formula; space group; case; functional; remark; result
amorphous InGaZnO4 with a low mass density of 4.75 g cm⁻³; -; "O atom (neighbours Ga at 1.83 Å (which has 4 O), Ga at 1.93 Å (5 O), Ga at 1.99 Å (5 O); 2.71 Å from the defect) at an O vacancy (charge +2; the missing O was bonded to 1 In and 2 Ga; nearest metals In at 2.0 Å, Ga at 2.7 Å, Ga at 3.0 Å, Ga at 3.2 Å and Ga at 3.7 Å)"; HSE06 ΔSCF on r2SCAN geometries; "not checked against measurements; a learned potential made the glass; includes a lasting rearrangement of the glass; without the cell's charged background, about 0.2 eV higher per unit of positive charge"; core-level O 1s binding-energy shift (relative to its element's mean in the defect-free film) 0.24 eV
alpha-Al2O3; R-3c; Cl on O's site, charge +1, no free-carrier scattering, 1e20 defects/cm³; r2SCAN + T-matrix and Boltzmann transport; "this method missed its lab check on dopants that give free carriers; the defect's scattering is probably a little low"; "mean phonon-defect scattering rate from the force-constant change alone (2 THz) 0.24 ns⁻¹; mean phonon-defect scattering rate from the force-constant change alone (3 THz) 1.3 ns⁻¹; mean phonon-defect scattering rate from the force-constant change alone (4 THz) 4.5 ns⁻¹; mean phonon-defect scattering rate from the force-constant change alone (6 THz) 53 ns⁻¹; mean phonon-defect scattering rate from the force-constant change alone (8 THz) 110 ns⁻¹; mean phonon-defect scattering rate from the force-constant change alone (12 THz) 140 ns⁻¹"
aqueous conversion of [Sc(H3SiO4)(H2O)5]²⁺ (octahedral, singlet, ligand bound by 1 O, protonated at O ×3) to [Sc(H3SiO4)(H2O)7]²⁺ (dodecahedral, singlet, ligand bound by 1 O, protonated at O ×3); -; "balanced by liquid water; ligand, in any protonation state: silicate"; PBE0-D3(BJ)/SMD//B3LYP-D4 with no outer waters; not checked against measurements; standard Gibbs energy change at 25 °C 41.4 kJ/mol
non-crystalline Si3N4 with 4.3 surface NH2 and 4.3 surface NH per square nanometer; -; "reaction [C4H11N]* + MoO2Cl2 → [C4H11N]·MoO2Cl2 at a full inhibitor layer of butylamine (bound by BuNH2 → C4H11N*; 1.7 per nm²), less one molecule per cell,, 1.16 nm² slab cell, gas phase at 10 Pa"; transition-state theory on HSE06-D3(BJ)//r2SCAN+rVV10; "not checked against measurements; its edge-sharing tetrahedra may be unusually reactive; one patch of a glass that a learned potential made; the reference layer relaxed to a lower form; the slab has a lower form; with estimated vibrations"; "log10 of the net rate per site in s⁻¹, ignoring competing reactions (250 °C) -8.0; log10 of the net rate per site in s⁻¹, ignoring competing reactions (400 °C) -3.7; log10 of the net rate per site in s⁻¹, ignoring competing reactions (550 °C) -2.9"
non-crystalline HfO2 with 6.7 surface OH groups per square nanometer; -; "reaction O-H* + MoO2Cl2 → O-MoO2Cl* + HCl at a full inhibitor layer of trimethoxy(propyl)silane (bound by Si(nPr)(OMe)3 + H* → SiC5H13O2* + CH4O; 2.5 per nm²), less one molecule per cell,, 1.19 nm² slab cell, gas phase at 10 Pa"; transition-state theory on optB88-vdW//r2SCAN+rVV10; "not checked against measurements; an unconfirmed saddle; one patch of a glass that a learned potential made; the separated products may be too high; with estimated vibrations"; "log10 of the net rate per site in s⁻¹, ignoring competing reactions (250 °C) 4.2; log10 of the net rate per site in s⁻¹, ignoring competing reactions (400 °C) 4.2; log10 of the net rate per site in s⁻¹, ignoring competing reactions (550 °C) 4.1"
overlayer of C6H6 on Si-terminated C49-TiSi2(021) (a < c < b setting); -; A = 1.9 nm²; rev-vdW-DF2; at best metastable in rev-vdW-DF2; "work function (2.6 per nm²) 4.37 eV; mean Bader charge per adsorbate (2.6 per nm²) -0.23 e"
a-InGaZnO (In:Ga:Zn = 1:3:2) with one O atom replaced by Cl; -; site-averaged value; hybrid DFT (HSE06); "a learned potential made the glass; not checked against measurements; some of its traps are shallow in r2SCAN, and may ionise in a larger cell"; transition level below conduction band (+1/-1) -0.19 eV
Ga1 N1; -; Li-on-Ga substitution neighboring a Si-on-Ga substitution, charge -1, Cs symmetry, local vibrational mode: the 4th highest of 5 found about its light atoms, in a phonon gap; DFT (r2SCAN); further local modes may be missing; angle of the motion from the c axis (for the defect's Si) 68 degrees
cubic Ta; Im-3m, cubic; Cl interstitial, p(HCl) = p(H2) = 1 bar, assuming no compound formation; PBEsol on rescaled r2SCAN geometries; not checked against measurements; "log10 of the solubility in Cl atoms per host atom (100 °C) -39.4; log10 of the solubility in Cl atoms per host atom (400 °C) -24.0; log10 of the solubility in Cl atoms per host atom (800 °C) -16.8"
Si; -; substitutional C neighboring substitutional Zn, charge state -2, C_3v symmetry; PBEsol at r2SCAN's lattice; -; mean distance from C to 3 Si neighbours (for the defect's C, 64-site cell, one k-point) 1.942 Å
a free-standing (101) film of 8 cation layers cut from polar orthorhombic (Pca21) ZrO2; -; polar axis c, with 2 H2O taken up on each face per 37 Å² cell; one-shot HSE06 on r2SCAN+rVV10 orbitals and geometries; "not checked against measurements; includes the effect of the field from its faces' net charge; it may have no barrier to the lower form; only metastable"; "excess energy per surface area (mean of both faces, relative to the crystal and free H2O at 0 K) 0.423 J/m²; energy relative to the bulk monoclinic (P21/c) phase and free H2O at 0 K 184.7 meV per cation"
wurtzite GaN with Zn on 16.7% of the cation sites and Nb on 8.33% of the cation sites; -; stress-free, one quasi-random Ga36Zn8Nb4N48 cell; r2SCAN+rVV10; -; "effective coordination number of Ga 3.9; mean bond length of Ga 1.945 Å; effective coordination number of Zn 3.9; mean bond length of Zn 2.020 Å; effective coordination number of Nb 3.9; mean bond length of Nb 1.949 Å"
amorphous gallium zinc oxide with an atomic Ga:Zn ratio of 2:1; -; "Zn atom (neighbours O at 1.89, 1.94 and 1.98 Å; nearest metal Ga at 2.80 Å; 1.93 Å from the defect) at an O vacancy (charge +1; the missing O was bonded to 2 Ga and 1 Zn; nearest metals Zn at 1.9 Å, Ga at 2.1 Å, Ga at 2.3 Å, Ga at 3.5 Å and Zn at 3.8 Å)"; DFT (r2SCAN); "not checked against measurements; a learned potential made the glass; the isotropic part lacks core polarization; this form is never the stable one in HSE06"; "isotropic ⁶⁷Zn hyperfine coupling 122 MHz; principal ⁶⁷Zn hyperfine value (smallest in size) 110 MHz; principal ⁶⁷Zn hyperfine value (middle in size) 116 MHz; principal ⁶⁷Zn hyperfine value (largest in size) 141 MHz"
Lu-substituted wurtzite Al0.83Sc0.17N (12.5% cation-site substitution); -; zero stress, single Al34Sc8Lu6N48 SQS, lowest-energy unconstrained switching path found, 48 f.u. reversed; HSE06 on r2SCAN+rVV10 geometries; -; computed band gap (at the transition state) 4.07 eV
ordinary Al–O bond in the vicinity of the interface of amorphous ZrO2 on amorphous Al2O3; -; 1.0 Å into the amorphous Al2O3 from interface 1, total charge 0, reaction: among the atoms of Al-O + HF, a step that breaks Zr-F, Zr-F, O-Al, O-H and Al-O and forms O-H, Al-F and Al-F; DFT (r2SCAN); "one path at one site in one model; an end point may not be fully relaxed; not checked against measurements"; reaction energy (final less initial state) -0.17 eV
the reaction Ti(N(CH3)2)2(NH2)Cl2* → Ti(N(CH3)2)2Cl2* + NH2* on N/Ti-terminated TiN(100); -; -; r2SCAN+rVV10//rev-vdW-DF2; the same calculation in rev-vdW-DF2 missed its lab check; activation barrier from the adsorbed reactant 1.24 eV